Calculated properties

PBEsol+SOC gives cubic Ni4TaZr (F-43m, cubic) a near-Fermi-level density of states (DOS, window half-width ≈ 0.4 eV) of 1.186 states/eV per atom.

HSE gives Pt substituting for Ir (14-fold site) in RuIr2NiAl4 (P4mm) (1 in 8) a near-Fermi-level density of states (DOS, window half-width ≈ 0.4 eV) of 0.174 states/eV per atom.

PET-OMat-S (machine-learned potential) predicts that the (100) surface of VPt7 (I4/mmm) (5.8 Å film) has an E_surf of 2.07 J/m².

DFT-LDA predicts that a substitutional Y impurity at the Ca site (YCa) in orthorhombic Ca2S4Si (Fddd, orthorhombic) (1 in 8) (remark: doubtful) has a total spin magnetic moment of the cell of 0.082 Bohr magnetons and a largest local spin magnetic moment μ_spin of 0.036 Bohr magnetons.

WC predicts that monoclinic Cu4La3Pt2(110) surface (C2/m, monoclinic) (7.9 Å film) has an E_surf of 1.47 J/m².

SOGGA gives hexagonal CuLuSi (P6_3/mmc, hexagonal) a near-Fermi-level density of states (DOS, window half-width ≈ 0.4 eV) of 0.401 states/eV per atom.

HSEsol predicts that tetragonal CuHfPd(110) surface (I4mm, tetragonal) (9.5 Å film) (remark: doubtful: it includes the strain energy of another functional's geometry) has an E_surf of 1.83 J/m².

r²SCAN predicts that tetragonal Hf4MoPd3(110) surface (P4/mmm, tetragonal) (9.2 Å film) has a calculated energy gap of 0.00 eV.

GGA-PBEsol gives a neutral Kr interstitial in ZrPd12Bi3 (P4/mmm) (32-atom cell) (remark: doubtful: the average over energy may be far from the value at the Fermi level itself, and can even change the other way) a near-Fermi-level density of states (DOS, window half-width ≈ 0.4 eV) of 0.434 states/eV per atom.

PBEsol+DMFT predicts that the (110) surface of Zr3Mn2Zn (P4/mmm) (6.8 Å film) has a largest long-lived d-shell local moment in the paramagnetic state of 1.799 Bohr magnetons, a maximum instantaneous local moment of a d shell of 2.579 Bohr magnetons and a quasiparticle mass enhancement of 2.280.

HSE predicts that rhombohedral Al3CuIr2Ru2(11-20) surface (R-3m, rhombohedral) (10.5 Å film) has an electron work function of 4.90 eV.

optB88-vdW gives a substitutional F impurity at the S site (FS) in monoclinic AgHS (C2/m, monoclinic) (1 in 16) (remark: doubtful: it includes the strain energy of another functional's geometry) a substitution energy of -0.42 eV.

r²SCAN+SOC gives the (110) surface of CaInAs (P4/nmm) (11.7 Å film) (remark: doubtful: it includes the strain energy of another functional's geometry) an E_surf of 0.43 J/m².

r²SCAN+D3(BJ) predicts that a neutral Ge interstitial in SnGeS2Se2 (P3m1) (24-atom cell) has a largest host-atom relaxation distance of 1.048 Å.

GGA-PBEsol gives a substitutional Cd impurity at the Zn site (CdZn) in rhombohedral Cu4Zn3 (R-3, rhombohedral) (1 in 12) a near-Fermi-level density of states (DOS, window half-width ≈ 0.4 eV) of 0.276 states/eV per atom.

GGA-PBEsol gives orthorhombic CoNi3Pt3(010) surface (Imm2, orthorhombic) (3.6 Å film) an electron work function of 5.15 eV.

r²SCAN predicts that the neutral Ag vacancy (VAg) (site 2 of 7) in orthorhombic Ag14AlMg (Amm2, orthorhombic) (32-atom cell) (remark: doubtful) has a near-Fermi-level density of states (DOS, window half-width ≈ 0.4 eV) of 0.301 states/eV per atom.

HSE gives the neutral B vacancy (VB) (site 2 of 2) in monoclinic Al2BP3 (Cm, monoclinic) (72-atom cell) (remark: doubtful: the moment doesn't fit the electron count, so bands are partly filled on this k-mesh) a calculated widest gap in the density of states around EF of 0.806 eV, a calculated E_LUMO − E_HOMO of 0.000 eV, a total spin magnetic moment of the cell of 1.5 Bohr magnetons and a largest local spin magnetic moment μ_spin of 0.276 Bohr magnetons.

HSE06+D3 gives an ultrathin sheet of monoclinic S3Sn2Te (C2/m, monoclinic) (1 layer) an electron affinity of 5.09 eV.

sX-LDA gives an ultrathin sheet of Mo4SSe2Te5 (remark: doubtful) an IP of 5.37 eV.

HSE gives the (11-20) surface of PdNiF6 (R-3) (9.8 Å film) a mean nearest-neighbour (NN) spacing of 1.902 Å, a film thickness measured between the outermost atomic centers of 10.73 Å and a shortest interatomic distance of 1.842 Å.

SCAN+rVV10 gives a neutral Cr-on-As antisite (CrAs) in orthorhombic As2Cr (Pnn2, orthorhombic) (36-atom cell) a total spin magnetic moment of the cell of 1 Bohr magnetons and a largest local spin magnetic moment μ_spin of 2.906 Bohr magnetons.

HSE gives Y2Pt4InGa (P-3m1) a ΔEf of -1.17 eV atom⁻¹.

r²SCAN gives marcasite-type N2Ru a near-Fermi-level density of states (DOS, window half-width ≈ 0.2 eV) of 0.327 states/eV per atom.

mBEEF predicts that a substitutional vanadium impurity at the In site (6-fold site) in tetragonal In3S4 (I4_1/amd, tetragonal) (1 in 12) has a near-Fermi-level density of states (DOS, window half-width ≈ 0.4 eV) of 0.309 states/eV per atom, a degree of spin polarisation around EF of -7.85 %, a total spin magnetic moment of the cell of 2.581 Bohr magnetons and a largest local spin magnetic moment μ_spin of 2.395 Bohr magnetons.

SevenNet-l3i5 (machine-learned potential) gives monoclinic Co3Ge3PdSi (Cm, monoclinic) a volume of 13.9 Å³ per atom.

DFT-LDA gives trigonal Ba2H3I(11-20) surface (P-3m1, trigonal) (8.9 Å film) an IP of 3.86 eV.

DFT-LDA gives tetragonal Co4Sb2Sc(100) surface (P4_2/mnm, tetragonal) (7.3 Å film) an electron work function of 4.75 eV.

r²SCAN predicts that monoclinic Ba4S12SnTe3 (Pm, monoclinic) has an onset of the high-absorption region (α ≥ 10/μm) of 2.198 eV, a reflectance (589 nm) of 31.13 %, a 589 nm refractive index of 3.495, a 589 nm extinction coefficient of 0.307, a 193 nm refractive index of 1.961 and a 193 nm extinction coefficient of 1.714.

HSEsol gives a substitutional Sc impurity at the Nb site (ScNb) in C15 Cr2Nb (1 in 8) a near-Fermi-level density of states (DOS, window half-width ≈ 0.4 eV) of 0.527 states/eV per atom.

vdW-DF-cx predicts that a neutral S-on-In antisite (SIn) (1-fold site) in triclinic In2S3Si (P-1, triclinic) (36-atom cell, from the pure elements) (remark: doubtful: it includes the strain energy of another functional's geometry) has an E_f of 1.46 eV.

SevenNet-0 (machine-learned potential) predicts that the neutral Sc vacancy (VSc) (next to 6 Hf and 6 Sc) in trigonal Hf2Sc7 (P-31m, trigonal) (27-atom cell, Sc-rich) has an E_f of 1.46 eV.